Ba2MgP2 [Cmc21]
functional: PBEsol
mean atomic volume: 29.4 Å³ per atom

HfTaGaC [P-3m1]
functional: r2SCAN
mean atomic volume: 15.1 Å³ per atom

MoWS3 [Pm]
functional: SOGGA11
mean atomic volume: 16.1 Å³ per atom

LuSeO3Cl [Pnma]
functional: r2SCAN+D4
mean atomic volume: 17.5 Å³ per atom

GaInBa2O5 [Cm]
functional: PBEsol
mean atomic volume: 15.9 Å³ per atom

CmCl3 [P63/m]
functional: PBEsol
mean atomic volume: 24.0 Å³ per atom

NiNb8 [I4/mmm]
functional: PET-OMat-S (machine-learned potential)
mean atomic volume: 17.5 Å³ per atom

Ga2MnTiY2B [Cm]
functional: HSE06
mean atomic volume: 19.6 Å³ per atom

Al3Pt2Ba2 [C2/m]
functional: r2SCAN
mean atomic volume: 24.1 Å³ per atom

Mg2BeTeSeS [Cm]
functional: PET-OMAD-S (machine-learned potential)
mean atomic volume: 23.6 Å³ per atom

MgSrO2 [P3121]
functional: rigid-ion Morse (force field)
mean atomic volume: 15.8 Å³ per atom

Cu2Zr6PN [C2/m]
functional: PBEsol
mean atomic volume: 17.5 Å³ per atom